First-principles data

When Au substituting for Ag in PtAgCu6 in P4/mmm (1 in 4) is calculated with hybrid DFT (HSE06), the D(E) averaged from about 0.4 eV below to about 0.4 eV above EF is 0.182 states/eV per atom. We ran rVV10 on a neutral selenium monovacancy (V(Se)) (next to 2 Sn and 1 Ti) in TiSn2PtSe8 in #10 (24-atom cell) and found that its D(E) averaged from about 0.4 eV below to about 0.4 eV above EF is 0.339 states/eV per atom. When a neutral iridium monovacancy (V(Ir)) in Ti3Ir2Pd in #123 (24-atom cell) is calculated with hybrid DFT (HSE06), the D(E) averaged from about 0.4 eV below to about 0.4 eV above EF is 0.656 states/eV per atom. When a neutral copper-on-rhodium antisite defect (Cu(Rh)) in Rh2Cu in #164 (27-atom cell) is calculated with DFT (r2SCAN), the D(E) averaged from about 0.4 eV below to about 0.4 eV above EF is 1.149 states/eV per atom. When a neutral manganese monovacancy (V(Mn)) (next to 3 Ge, 2 Mn and 3 Si) in ordered Mn5Ge1.5Si1.5 in #189 (32-atom cell) is calculated with DFT (PBEsol), the D(E) averaged from about 0.4 eV below to about 0.4 eV above EF is 0.929 states/eV per atom, the spin polarization around the Fermi energy is -0.21 %, the M_tot per cell is 43.21 μB and the largest single-site spin moment (m_max) is 2.789 μB. We ran GAM on La2Y2Ge2O in I4/mmm and found that its D(E) averaged from about 0.4 eV below to about 0.4 eV above EF is 0.971 states/eV per atom. We ran DFT (LDA) on Ti4TaAl5 in P2/m and found that its D(E) averaged from about 0.4 eV below to about 0.4 eV above EF is 0.809 states/eV per atom. We ran hybrid DFT (HSE06) on selenium incorporated on the iridium sublattice (Se(Ir)) in pyrite-type iridium dioxide (1 in 16) and found that its D(E) averaged from about 0.4 eV below to about 0.4 eV above EF is 0.437 states/eV per atom. When a neutral Zn-on-Sc antisite (8-fold site) in Sc4Zn3Al in R-3m (32-atom cell) is calculated with DFT (r2SCAN), the D(E) averaged from about 0.4 eV below to about 0.4 eV above EF is 0.654 states/eV per atom. We ran optB88-vdW on magnesium incorporated on the platinum sublattice (Mg(Pt)) in sudovikovite (platinum diselenide) (1 in 9) and found that its D(E) averaged from about 0.4 eV below to about 0.4 eV above EF is 0.294 states/eV per atom. When ordered MgHf0.75Zr0.25RhGa in #215 is calculated with hybrid DFT (HSE06), the D(E) averaged from about 0.4 eV below to about 0.4 eV above EF is 0.351 states/eV per atom. We ran DFT (PBEsol) on a neutral niobium-on-molybdenum antisite defect (Nb(Mo)) in Nb2VMo in #225 (32-atom cell) and found that its D(E) averaged from about 0.4 eV below to about 0.4 eV above EF is 1.250 states/eV per atom. We ran HISS on tungsten incorporated on the tantalum sublattice (W(Ta)) (next to 3 Mo and 11 Ta) in Ta6Mo in #166 (1 in 24) and found that its D(E) averaged from about 0.4 eV below to about 0.4 eV above EF is 0.833 states/eV per atom. We ran N12 on Ta3V2Re6Si in Cmmm and found that its D(E) averaged from about 0.4 eV below to about 0.4 eV above EF is 0.450 states/eV per atom and its mixing enthalpy with respect to Cmmm V5Re6Si and Cmmm Ta5Re6Si is 35.05 meV atom⁻¹. When Zr3Fe2Cu2P4 in #164 is calculated with DFT (PBEsol), the D(E) averaged from about 0.4 eV below to about 0.4 eV above EF is 0.489 states/eV per atom. When lutetium incorporated on the scandium sublattice (Lu(Sc)) (next to 1 In, 12 Ni and 3 Sc) in Sc3Ni8In in #156 (16.7% Lu) is calculated with HSEsol, the D(E) averaged from about 0.4 eV below to about 0.4 eV above EF is 0.458 states/eV per atom. When calcium incorporated on the manganese sublattice (Ca(Mn)) in full-Heusler MnFe2Si (1 in 8) is calculated with SOGGA11, the D(E) averaged from about 0.4 eV below to about 0.4 eV above EF is 0.846 states/eV per atom, the spin polarization around the Fermi energy is 64.16 %, the M_tot per cell is 19 μB and the largest single-site spin moment (m_max) is 2.630 μB. We ran hybrid DFT (HSE06) on Ca3Mg2Ga in #12 and found that its D(E) averaged from about 0.4 eV below to about 0.4 eV above EF is 0.578 states/eV per atom. When a neutral nitrogen monovacancy (V(N)) (next to 3 Cr and 3 W) in W2MoCrN4 in #187 (32-atom cell) is calculated with hybrid DFT (HSE06), the D(E) averaged from about 0.4 eV below to about 0.4 eV above EF is 0.326 states/eV per atom. When SrCa2Pt9 in #166 is calculated with DFT (PBEsol), the D(E) averaged from about 0.4 eV below to about 0.4 eV above EF is 0.574 states/eV per atom. We ran SG4 on a neutral nitrogen monovacancy (V(N)) in Zr3InN2 in #194 (36-atom cell) and found that its D(E) averaged from about 0.4 eV below to about 0.4 eV above EF is 0.494 states/eV per atom. When La2Ni3AuAs4 in P-4m2 is calculated with DFT (PBEsol), the D(E) averaged from about 0.4 eV below to about 0.4 eV above EF is 0.444 states/eV per atom. When cadmium incorporated on the gallium sublattice (Cd(Ga)) in SrPtGa in #187 (1 in 8) is calculated with mBEEF, the D(E) averaged from about 0.4 eV below to about 0.4 eV above EF is 0.556 states/eV per atom. We ran hybrid DFT (HSE06) on BaMg2AuAg in I4mm and found that its D(E) averaged from about 0.4 eV below to about 0.4 eV above EF is 0.451 states/eV per atom.